Calculated properties

We ran DFT-HSE06 on a substitutional Sb dopant neighboring a substitutional S dopant in silicon (Si) (charge 0, spin 1/2, about C3v symmetry, nucleus: Si with 4 Si at 2.36 Å, 4.46 Å from the atom with the most spin, mean of 3 alike) (remark: the cell is far too small for this state; the isotropic part lacks core polarization) and found that its isotropic hyperfine constant a(²⁹Si) is -13.9 MHz and its anisotropic part b of the silicon-29 hyperfine interaction (where A∥ = a + 2b) is 0.05 MHz.
When the etch step CCl4(g) → CCl3 (on 2 Mg) + Cl (on 2 Mg), where the CCl3 is held only through its Cl, with no bond from its C to the surface (CCl4 breaking its C-Cl bond) on bare MgO(100) (1.41 nm² cell) is calculated with RPBE//r2SCAN+rVV10 (remark: not checked against measurements; a far lower form of the product probably exists; the saddle may be that of another motion), the E$_{a}$,rev is 0.05 eV.
When the Ga2In≡As• dangling-bond center near the Al$_{2}$O$_{3}$/In$_{0.5}$Ga$_{0.5}$As(110) interface (1.0 Å into the In0.5Ga0.5As from interface 1, the upper (110) face of In0.5Ga0.5As against Al2O3, total charge 0, reaction: among the atoms of As• + HCl, a step that breaks As-Ga, Al-O, Al-O, Al-O, Al-Cl and O-H and forms As-Cl, Ga-O, Al-O, Al-H, O-Al, Al-O and Al-H) is calculated with LC-ωPBE (remark: one path at one site in one model; may include a change elsewhere in the stack; the reactants have a lower arrangement; not checked against measurements), the initial-state energy relative to the isolated neutral dangling bond and gas-phase HCl is -1.05 eV.
When an O vacancy near the interface of amorphous SiO2 on β-Ga2O3(-201) (5.1 Å into the amorphous SiO2 from interface 1, total charge 0, reaction: Si-Si + H2O → Si-OH + H-Si) is calculated with r2SCAN+rVV10 (remark: one path at one site in one model; an end point may not be fully relaxed; the path dips below its end; not checked against measurements), the E$_{a}$,rev is 2.60 eV and the total-energy change from initial to final state is -1.34 eV.
When the reaction SiH3CH3* → SiH2CH3* + H* on Si-terminated PtSi(011) (axes b < a < c) precovered with 3.8 CH3 per nm² (lateral cell area: 1.58 nm²) is calculated with r2SCAN+rVV10//rev-vdW-DF2 (remark: not checked against measurements), the reaction energy for separately adsorbed reactants and products is -1.57 eV.
When gaseous Mo(CH3CH(CH3)O)Br3 is calculated with PBE0-D3(BJ)//ωB97X-D3(BJ) (remark: the singlet is spin-contaminated, so the true gap may be twice this), the singlet energy relative to the triplet is 33.6 kJ mol⁻¹.
When a Nb-on-Si substitution in β-silicon nitride (charge 0, spin 1/2, about Cs symmetry, nucleus: N with 2 Si at 1.71 Å and 1 Nb at 2.02 Å, 2.02 Å from the atom with the most spin) is calculated with DFT-HSE06, the isotropic ¹⁴N hfcc is -1.45 MHz, the ¹⁴N anisotropic hyperfine constant b (A∥ = a + 2b) is 2.58 MHz, the ¹⁴N NQCC is -1.65 MHz, the electric field gradient asymmetry parameter is 0.87, the Voronoi spin population of the atom is 0.057 electrons and the p-orbital spin population in the atom's PAW sphere is 0.024 electrons.
We ran r2SCAN+rVV10 on a single Sn atom adsorbed on TiN(111) with a complete O overlayer at the bulk-continuation N sites (remark: an idealized termination) and found that its distance to the closest O atom at the transition state for the easiest surface hop is 2.09 angstrom, its height above the topmost atom of the clean surface at the saddle point of the lowest-barrier hop is 1.68 angstrom, its Bader charge at the saddle point of the lowest-barrier hop is 1.40 e and its size of the adatom's Hirshfeld spin moment at the activated state of the easiest hop is 0.00 μ_B.